[r2SCAN+rVV10] Rb₂SnS₃ (C2/m): splitting of the top two valence bands = 0.00 eV